cubic ordered Mg₀.₂₅Cd₀.₇₅Te (space group P4̄3m) by DFT-LDA (remark: doubtful: it includes the strain energy of another functional's geometry) -> CdTe–MgTe mixing energy (F4̄3m endmembers as reference) 2.365 meV/atom